First-principles data

An O atom (bonded to 2 Ga at 1.79 to 1.82 Å) in amorphous In-Ga oxide (In:Ga = 1:5) (defect-free, quenched sample 4) was studied in r2SCAN with semicore states (remark: such values missed their lab check; a learned potential made the glass), where its C_Q(¹⁷O) equals -6.76 MHz.
Within HSE06 on r2SCAN geometries, an O atom (bonded to 3 In and 1 Zn; 2.54 Å from the defect) at interstitial H (charge -1; as a hydroxyl; nearest metals In at 2.4 Å, Zn at 2.4 Å, In at 2.5 Å, Ga at 2.6 Å and In at 3.1 Å) in amorphous In-Ga-Zn oxide (In:Ga:Zn = 3:2:1) (remark: such values missed their lab check; a learned potential made the glass; metals trap two of the electrons, and in HSE06 such forms are almost never as stable as charge +1) is found to have a C_Q(¹⁷O) of 1.95 MHz.
Within r2SCAN with semicore states, an O atom (bonded to 1 Ga and 3 Zn at 1.88 to 2.11 Å) (the higher in coupling of 2 such) in Ga-Zn-O in the amorphous phase (Ga:Zn at. ratio 1:1) (defect-free, quenched sample 4) (remark: such values missed their lab check; a learned potential made the glass) is found to have a C_Q(¹⁷O) of 2.34 MHz.
Within LAK on r2SCAN geometries, an O atom (bonded to 3 In and 1 Zn at 2.02 to 2.33 Å) in amorphous oxide with a metal composition of In:Ga:Zn = 3:1:1 (defect-free, quenched sample 5) (remark: such values missed their lab check; a learned potential made the glass) is found to have a C_Q(¹⁷O) of 4.42 MHz.